Calculated properties

TaTi2S2Se4 [Cm, no. 8] by rVV10 → softest optical mode frequency at q = 0 (negative if unstable) 75.43 cm⁻¹
Y3Ru2Pb [P4/mmm, no. 123] by r2SCAN meta-GGA → softest optical mode frequency at q = 0 (negative if unstable) 49.61 cm⁻¹
Mg2Ta2O7 [Fd-3m, no. 227] by vdW-DF2 → softest optical mode frequency at q = 0 (negative if unstable) -139.6 cm⁻¹
Sr2Ta2O7 [C2/m, no. 12] by GGA-PBEsol → softest optical mode frequency at q = 0 (negative if unstable) 70.94 cm⁻¹, direction-averaged optical dielectric constant 3.323, polarization-averaged long-wavelength refractive index 1.823
Pd7Al [P-1, no. 2] by GFN1-xTB (tight binding) → softest optical mode frequency at q = 0 (negative if unstable) 74.27 cm⁻¹
CoRuF6 [P312] by MACE-MPA-0 (machine-learned potential) → softest optical mode frequency at q = 0 (negative if unstable) 113.3 cm⁻¹
BaAgAl2 [R-3m, no. 166] by PET-OMat-S (machine-learned potential) → softest optical mode frequency at q = 0 (negative if unstable) 64.58 cm⁻¹
NaCa2GaO4 [I-42m, no. 121] by GGA-PBEsol → softest optical mode frequency at q = 0 (negative if unstable) 147.4 cm⁻¹, direction-averaged optical dielectric constant 3.316, polarization-averaged long-wavelength refractive index 1.821, extraordinary minus ordinary refractive index -0.011
NaZnP [P-6m2, no. 187] by PET-MAD-S 1.6 (machine-learned potential) → softest optical mode frequency at q = 0 (negative if unstable) 122.2 cm⁻¹
ZrPo [P63/mmc] by DFT-LDA → softest optical mode frequency at q = 0 (negative if unstable) 96.32 cm⁻¹
PbVNO2 [P4/mmm] by GGA-PBEsol → softest optical mode frequency at q = 0 (negative if unstable) -484.4 cm⁻¹
NbTa4Mo [C2/m, no. 12] by GGA-PBEsol → softest optical mode frequency at q = 0 (negative if unstable) 110.5 cm⁻¹
Ge2H7N3O2 [P-1, no. 2] by rVV10 → softest optical mode frequency at q = 0 (negative if unstable) 26.64 cm⁻¹
SrMgZnSi2 [P42/mmc] by GGA-PBEsol → softest optical mode frequency at q = 0 (negative if unstable) 81.89 cm⁻¹
Ag8Co [I4/mmm, no. 139] by r2SCAN meta-GGA (remark: not the ground state) → softest optical mode frequency at q = 0 (negative if unstable) 82.40 cm⁻¹
PtCu6 [R-3, no. 148] by PET-OMat-S (machine-learned potential) → softest optical mode frequency at q = 0 (negative if unstable) 112.7 cm⁻¹
GaAl2C [P63/mmc, no. 194] by GGA-PBEsol → softest optical mode frequency at q = 0 (negative if unstable) 41.07 cm⁻¹
Zr3B2 [P4/mbm] by HSE06 hybrid DFT → softest optical mode frequency at q = 0 (negative if unstable) 67.57 cm⁻¹
Rb2NaFeH6 [P-3m1, no. 164] by SevenNet-0 (machine-learned potential) → softest optical mode frequency at q = 0 (negative if unstable) 53.14 cm⁻¹
HfPtSi [P-62m] by GGA-PBEsol → softest optical mode frequency at q = 0 (negative if unstable) 61.55 cm⁻¹
LiNiGa6 [P4/mmm] by MACE-MPA-0 (machine-learned potential) → softest optical mode frequency at q = 0 (negative if unstable) -68.00 cm⁻¹
PtRu2NiGe4 [Pm, no. 6] by PET-OMat-S (machine-learned potential) → softest optical mode frequency at q = 0 (negative if unstable) 81.75 cm⁻¹
HfCo7 [P-6m2, no. 187] by HSE06 hybrid DFT (remark: doubtful: it relaxed to a cell whose proportions differ from the given one's by over 8%) → softest optical mode frequency at q = 0 (negative if unstable) -822.6 cm⁻¹
Cs2BaTe2 [Ibam, no. 72] by PET-OMAD-S+D3(BJ) (machine-learned potential) → softest optical mode frequency at q = 0 (negative if unstable) 18.88 cm⁻¹
PdTaF6 [Fm-3m, no. 225] by GGA-PBEsol → softest optical mode frequency at q = 0 (negative if unstable) -39.17 cm⁻¹
Y5Te7 [C2/m, no. 12] by MACE-MPA-0 (machine-learned potential) → softest optical mode frequency at q = 0 (negative if unstable) 19.79 cm⁻¹
TaFe2B4 [Immm, no. 71] by PET-OMat-S (machine-learned potential) → softest optical mode frequency at q = 0 (negative if unstable) 173.0 cm⁻¹
RbK4CuBi2 [R-3m, no. 166] by PET-MAD-S 1.6 (machine-learned potential) → softest optical mode frequency at q = 0 (negative if unstable) 33.35 cm⁻¹
Sc6HfGeN [F-43m, no. 216] by PET-OMat-S (machine-learned potential) → softest optical mode frequency at q = 0 (negative if unstable) 58.61 cm⁻¹
AgCuIn4 [C2/m, no. 12] by GGA-PBEsol (remark: doubtful: it relaxed to a cell whose proportions differ from the given one's by over 8%) → softest optical mode frequency at q = 0 (negative if unstable) 22.56 cm⁻¹
BaInSn4 [Immm, no. 71] by MACE-MPA-0 (machine-learned potential) → softest optical mode frequency at q = 0 (negative if unstable) 39.01 cm⁻¹
Ba5Mg [P-62m, no. 189] by PET-OMat-S (machine-learned potential) → softest optical mode frequency at q = 0 (negative if unstable) 29.28 cm⁻¹